B4 ZnO, zinc-site technetium, charge +3, spin 1, about C3v symmetry, nucleus: Zn with 4 O at 1.95 to 2.09 Å, 3.45 Å from the atom with the most spin, mean of 3 alike
functional: PBEsol on HSE06 geometries
remark: the isotropic part lacks core polarization
⁶⁷Zn isotropic hyperfine interaction A_iso: 5.74 MHz
⁶⁷Zn anisotropic hyperfine constant b (A∥ = a + 2b): 0.54 MHz

reactant complex of the gas-phase reaction Ru(cyclo[CHCHCHCHN])(EtCp) + SiH(OSiH3)3 → RuH(cyclo[CHCHCHCHN]) + Si(OSiH3)3(cyclo[C(CH2CH3)CHCHCHCH]), singlet; second reactant: a molecular model of a hydride; surface modeled: silica
functional: PBE0-D3(BJ)//ωB97X-D3(BJ)
remark: not checked against measurements
H(298 K) − ΣH(free reactants, 298 K): -34.7 kJ mol⁻¹

silicon monovacancy near the interface of HfSiO₄ with the (001) face of silicon, 8.6 Å into the Si from interface 1, the upper (001) face of Si against HfSiO4, at a site bonded to 4 Si
functional: r2SCAN
remark: one site in one model; a nearby site is lower; a lower state of another sort isn't counted; the same calculation in HSE06 missed its lab check
U_eff (q = +1): 0.44 eV

clean anatase-TiO₂(101) slab, F atom (bonded to C; one of 7 alike) of intact adsorbed octafluorocyclobutane, coverage 0.86 per nm²
functional: HSE06 ΔSCF on r2SCAN+rVV10 geometries
remark: its lab check passed, but had no case like this
F 1s binding energy (referenced to the vacuum level of the adsorbate-free surface, calibrated to one measured line): 694.30 eV

amorphous Ga-Zn-O with Ga:Zn = 1:2, Zn atom (bonded to 4 O at 1.94 to 2.13 Å), defect-free, quenched sample 7
functional: HSE06 on r2SCAN geometries
remark: such values missed their lab check; a learned potential made the glass
zinc-67 quadrupolar coupling C_Q: 33.1 MHz

clean (1̄11) face of ZrO₂ in the monoclinic phase, Cl atom (in Cl3Ge; bonded to Ge) of reacted GeCl4 (split into Cl3Ge (on O and Zr) and Cl (on Zr)), coverage 0.75 per nm²
functional: PBEsol ΔSCF on r2SCAN+rVV10 geometries
remark: its lab check passed, but had no case like this; other products may be lower
Cl 2p3/2 binding energy (referenced to the vacuum level of the adsorbate-free surface, calibrated to one measured line): 205.44 eV

clean hexagonal La₂O₃(0001) after uptake of 11.6 HBr/nm², 1.20 nm² cell
functional: r2SCAN+rVV10
remark: a rebuilt layer, which a real surface needn't reach
mean atoms-in-molecules (AIM) charge by Bader partitioning for added Br with La coordination number 3: -0.73 e
average Br–La distance for added Br with 3 bonded La neighbours: 3.169 angstrom

biaxially strained GaN(101̄0) (+1.5% in plane, otherwise clean), reaction CH3* + H* → CH4(g) (recombinative desorption) at two bonded surface atoms (Ga-CH3 and N-H), 1.35 nm² cell
functional: transition-state theory on ωB97M-V//r2SCAN+rVV10
remark: r2SCAN+rVV10 missed its lab check on barriers
log10 k (k in s⁻¹) at 700 °C: 0.5
log10 k (k in s⁻¹) at 900 °C: 2.7
log10 k (k in s⁻¹) at 1100 °C: 4.3